DFT results

According to r²SCAN+rVV10, K2La2PaS6 in C2/m has a cell volume per atom of 31 A^3/atom.